Simulation summary

[rev-vdW-DF2] Ir(CH₂CHCH₂)(CO)₃ on the (211) surface of iridium (remark: some starts fell apart, so it may be short-lived): ΔZPVE on adsorption = -0.05 eV, Bader charge on the adsorbate (net) = -0.34 e, ΔΦ_ads at an area of 1.82 nm² per adsorbate = -0.13 eV, highest adsorbate normal-mode frequency (harmonic approximation) = 3104 cm^-1
[rev-vdW-DF2] CH3NC(CH3)NCH2 adsorbed on Ru(10-15): ΔZPVE on adsorption = 0.03 eV, Bader charge on the adsorbate (net) = -0.49 e, ΔΦ_ads at an area of 1.35 nm² per adsorbate = -0.71 eV, highest adsorbate normal-mode frequency (harmonic approximation) = 3055 cm^-1
[rev-vdW-DF2] SiI(CH₃)₃ on the (110) surface of molybdenum: ΔZPVE on adsorption = -0.01 eV, Bader charge on the adsorbate (net) = -0.01 e, ΔΦ_ads at an area of 1.12 nm² per adsorbate = -1.33 eV, highest adsorbate normal-mode frequency (harmonic approximation) = 3031 cm^-1
[rev-vdW-DF2] Al(CH3)F2 adsorbed on Rh(211) (remark: some starts fell apart, so it may be short-lived): ΔZPVE on adsorption = 0 eV, Bader charge on the adsorbate (net) = 0.36 e, ΔΦ_ads at an area of 1.07 nm² per adsorbate = 0.39 eV, highest adsorbate normal-mode frequency (harmonic approximation) = 3006 cm^-1